rhombohedral MgLa2VO6 (space group R-3), neutral missing oxygen atom (Va(O)), pure-element reservoirs, 30-atom supercell by GGA-PBEsol => E_form 5.51 eV
orthorhombic ordered Ga0.25Al0.75P0.25As0.75 (space group Pmm2), neutral missing arsenic atom (v(As)) (next to 4 Al), pure-element reservoirs, 32-atom supercell by HSE06 hybrid DFT (remark: doubtful: it includes the strain energy of another functional's geometry) => E_form 4.68 eV
orthorhombic TaRuPtPd (space group Pmmm), neutral missing tantalum atom (v(Ta)), pure-element reservoirs, 32-atom supercell by r2SCAN+SOC (remark: doubtful: it includes the strain energy of another functional's geometry) => E_form 3.83 eV
monoclinic ordered MoSe1.5Te0.5 (space group Pm), neutral selenium on the tellurium site (Se(Te)), pure-element reservoirs, 24-atom supercell by HSE06+D3(BJ) (remark: doubtful: it includes the strain energy of another functional's geometry) => E_form -0.07 eV
MgHfTi2O7 (space group C2), neutral O vacancy (site 2 of 4), 33-atom cell, from the pure elements by r2SCAN+rVV10 (remark: doubtful: it includes the strain energy of another functional's geometry) => E_form 6.54 eV
tetragonal ScTi2Co3 (space group P4/mmm), neutral missing scandium atom (v(Sc)), pure-element reservoirs, 24-atom supercell by r2SCAN+rVV10 (remark: doubtful) => E_form 3.74 eV
rhombohedral ordered Sr0.5Ca0.5S0.5Se0.5 (space group R3m), neutral missing strontium atom (v(Sr)), pure-element reservoirs, 28-atom supercell by MACE-MPA-0 (machine-learned potential) => E_form 4.83 eV
rhombohedral CdRhF6 (space group R-3), neutral missing fluorine atom (v(F)), pure-element reservoirs, 32-atom supercell by GGA-PBEsol => E_form 3.10 eV
Hf3ZrC2N2 (space group P4mm), neutral Hf vacancy (site 1 of 3), 32-atom cell, from the pure elements by SCAN (remark: doubtful: it includes the strain energy of another functional's geometry) => E_form 7.00 eV
monoclinic Zr4AlGe7 (space group C2), neutral missing germanium atom (v(Ge)) (site 3 of 5), pure-element reservoirs, 48-atom supercell by r2SCAN meta-GGA => E_form 1.44 eV
trigonal PtPbAsO6 (space group P312), neutral interstitial hydrogen atom (H(i)), pure-element reservoirs, 27-atom supercell by r2SCAN meta-GGA => E_form -1.24 eV
tetragonal YAuBi2 (space group P4/mmm), neutral missing bismuth atom (v(Bi)), pure-element reservoirs, 32-atom supercell by vdW-DF2 (remark: doubtful: it includes the strain energy of another functional's geometry) => E_form -0.99 eV
cubic CuAl2O4 (space group Fd-3m), neutral missing copper atom (v(Cu)), pure-element reservoirs, 28-atom supercell by AM05 (remark: doubtful: it includes the strain energy of another functional's geometry) => E_form 3.17 eV
tetragonal MnRh5Se8 (space group I-4m2), neutral missing rhodium atom (v(Rh)) (6-fold site), pure-element reservoirs, 28-atom supercell by GGA-PBEsol => E_form 1.58 eV
cubic EuPtSi (space group P213), neutral missing platinum atom (v(Pt)), pure-element reservoirs, 24-atom supercell by PET-OMat-S (machine-learned potential) => E_form 2.70 eV
tetragonal Ir4Rh5 (space group I4/mmm), neutral interstitial oxygen atom (O(i)), 27-atom cell, Rh-rich growth conditions by SCAN+rVV10 (remark: doubtful: it includes the strain energy of another functional's geometry) => E_form 2.54 eV
rhombohedral Hf2IrAl3 (space group R-3m), neutral missing hafnium atom (v(Hf)), pure-element reservoirs, 24-atom supercell by GGA-PBEsol => E_form 3.22 eV
Cd2HgZn2S5 (space group Cm), neutral Cd vacancy (site 2 of 2), 30-atom cell, from the pure elements by r2SCAN+D4 => E_form 4.28 eV
V3Pt4Ni (space group Pmmm), neutral Pt vacancy (next to 4 Ni, 4 Pt and 4 V), 32-atom cell, from the pure elements by r2SCAN meta-GGA => E_form 2.67 eV
tetragonal TiTaCo2 (space group P4/mmm), neutral titanium on the tantalum site (Ti(Ta)), pure-element reservoirs, 32-atom supercell by r2SCAN+rVV10 => E_form -0.18 eV
Pt3PdSe8, neutral missing selenium atom (v(Se)) (next to 1 Pd and 2 Pt) in a sheet, pure-element reservoirs, 48-atom supercell by GGA-PBEsol => E_form 1.82 eV
Sr2Au3Zn4Al (space group P-4m2), neutral Sr vacancy, 30-atom cell, from the pure elements by r2SCAN+SOC (remark: doubtful: it includes the strain energy of another functional's geometry) => E_form 3.08 eV
tetragonal Zr2Nb (space group P4/nmm), neutral missing zirconium atom (v(Zr)) (13-fold site), 24-atom cell, Nb-rich growth conditions by GGA-PBEsol => E_form 2.71 eV
ZrW2O8 (space group Pmn21), neutral W vacancy (site 2 of 2), 44-atom cell, from the pure elements by HSE06 hybrid DFT => E_form 14.02 eV